Simulation summary

We ran r2SCAN+rVV10 shifted to the HSE06 gap on C7H3NO4Pb (P21/c) and found that its onset of direct absorption at 1 per μm is 4.23 eV, its calculated onset above band gap is 0.33 eV, its onset of direct absorption at 10 per μm is 4.84 eV, its direct absorption at 589 nm is 0.00 per μm and its efficiency of an ideal solar cell 0.5 μm thick by direct absorption is 0.0 %.
We ran r2SCAN shifted to the HSE06 gap on potassium silver indium fluoride (K₂AgIn₃F₁₂) (#166) and found that its onset of direct absorption at 1 per μm is 5.54 eV, its calculated onset above band gap is 1.12 eV, its onset of direct absorption at 10 per μm is 7.32 eV, its direct absorption at 589 nm is 0.00 per μm and its efficiency of an ideal solar cell 0.5 μm thick by direct absorption is 0.0 %.
When Sc₂O₂S (scandium oxysulfide) (#70) is calculated with r2SCAN shifted to the HSE06 gap, the onset of direct absorption at 1 per μm is 4.17 eV, the calculated onset above band gap is 0.44 eV, the onset of direct absorption at 10 per μm is 4.35 eV, the direct absorption at 589 nm is 0.00 per μm and the efficiency of an ideal solar cell 0.5 μm thick by direct absorption is 0.0 %.
When C₁₆H₁₀O₅ (#7) is calculated with r2SCAN+rVV10 shifted to the HSE06 gap, the onset of direct absorption at 1 per μm is 4.62 eV, the calculated onset above band gap is 0.33 eV, the onset of direct absorption at 10 per μm is 4.68 eV, the direct absorption at 589 nm is 0.00 per μm and the efficiency of an ideal solar cell 0.5 μm thick by direct absorption is 0.0 %.
When Ca2MnO3 (I4/mmm) is calculated with r2SCAN+U shifted to the HSE06 gap, the onset of direct absorption at 1 per μm is 4.64 eV, the calculated onset above band gap is 0.72 eV, the onset of direct absorption at 10 per μm is 5.14 eV, the direct absorption at 589 nm is 0.00 per μm and the efficiency of an ideal solar cell 0.5 μm thick by direct absorption is 0.0 %.
When Rb2MoOF5 (I4mm) is calculated with r2SCAN+U shifted to the HSE06 gap, the onset of direct absorption at 1 per μm is 5.75 eV, the calculated onset above band gap is 2.44 eV, the onset of direct absorption at 10 per μm is 5.86 eV, the direct absorption at 589 nm is 0.00 per μm and the efficiency of an ideal solar cell 0.5 μm thick by direct absorption is 0.1 %.
We ran r2SCAN shifted to the HSE06 gap on calcium yttrium niobium oxide (Ca₂YNbO₆) (#12) and found that its onset of direct absorption at 1 per μm is 5.16 eV, its calculated onset above band gap is 0.35 eV, its onset of direct absorption at 10 per μm is 5.30 eV, its direct absorption at 589 nm is 0.00 per μm and its efficiency of an ideal solar cell 0.5 μm thick by direct absorption is 0.0 %.
We ran r2SCAN+rVV10 shifted to the HSE06 gap on C21H30CuF6Sb (R3) and found that its onset of direct absorption at 1 per μm is 4.88 eV, its calculated onset above band gap is 0.13 eV, its onset of direct absorption at 10 per μm is 5.65 eV, its direct absorption at 589 nm is 0.00 per μm and its efficiency of an ideal solar cell 0.5 μm thick by direct absorption is 0.0 %.
We ran r2SCAN+rVV10 shifted to the HSE06 gap on Cs₂SnO₁₂H₆ (cesium hexahydroperoxostannate) (#147) and found that its onset of direct absorption at 1 per μm is 5.42 eV, its calculated onset above band gap is 0.52 eV, its onset of direct absorption at 10 per μm is 5.57 eV, its direct absorption at 589 nm is 0.00 per μm and its efficiency of an ideal solar cell 0.5 μm thick by direct absorption is 0.0 %.
When C₄H₆CuN₆Na₂O₄ (#13) is calculated with r2SCAN+rVV10 shifted to the HSE06 gap, the onset of direct absorption at 1 per μm is 3.06 eV, the calculated onset above band gap is 0.01 eV, the onset of direct absorption at 10 per μm is 3.06 eV, the direct absorption at 589 nm is 0.00 per μm and the efficiency of an ideal solar cell 0.5 μm thick by direct absorption is 2.2 %.
When gamma-Na2B4O7 (P-1) is calculated with r2SCAN shifted to the HSE06 gap, the onset of direct absorption at 1 per μm is 7.62 eV, the calculated onset above band gap is 0.82 eV, the onset of direct absorption at 10 per μm is 8.31 eV, the direct absorption at 589 nm is 0.00 per μm and the efficiency of an ideal solar cell 0.5 μm thick by direct absorption is 0.0 %.
When LuZn3GaO6 (R3m) is calculated with r2SCAN shifted to the HSE06 gap, the onset of direct absorption at 1 per μm is 3.31 eV, the calculated onset above band gap is 0.03 eV, the onset of direct absorption at 10 per μm is 4.75 eV, the direct absorption at 589 nm is 0.00 per μm and the efficiency of an ideal solar cell 0.5 μm thick by direct absorption is 2.1 %.
When barium calcium nickel fluoride (BaCaNiF₇) (#14) is calculated with r2SCAN+U shifted to the HSE06 gap, the onset of direct absorption at 1 per μm is 3.39 eV, the calculated onset above band gap is 0.05 eV, the onset of direct absorption at 10 per μm is 5.11 eV, the direct absorption at 589 nm is 0.00 per μm and the efficiency of an ideal solar cell 0.5 μm thick by direct absorption is 1.3 %.
We ran r2SCAN shifted to the HSE06 gap on Ca₂Ti₆O₁₁N₂ (#8) and found that its onset of direct absorption at 1 per μm is 3.75 eV, its calculated onset above band gap is 0.07 eV, its onset of direct absorption at 10 per μm is 4.00 eV, its direct absorption at 589 nm is 0.00 per μm and its efficiency of an ideal solar cell 0.5 μm thick by direct absorption is 0.3 %.
We ran r2SCAN shifted to the HSE06 gap with spin–orbit coupling on Li₂PbGeCl₆ (#146) and found that its onset of direct absorption at 1 per μm is 4.20 eV, its calculated onset above band gap is 0.12 eV, its onset of direct absorption at 10 per μm is 4.27 eV, its direct absorption at 589 nm is 0.00 per μm and its efficiency of an ideal solar cell 0.5 μm thick by direct absorption is 0.0 %.
We ran r2SCAN+rVV10 shifted to the HSE06 gap on potassium gallium iodide (K₂GaI₃) (#71) and found that its onset of direct absorption at 1 per μm is 3.57 eV, its calculated onset above band gap is 0.08 eV, its onset of direct absorption at 10 per μm is 3.58 eV, its direct absorption at 589 nm is 0.00 per μm and its efficiency of an ideal solar cell 0.5 μm thick by direct absorption is 1.0 %.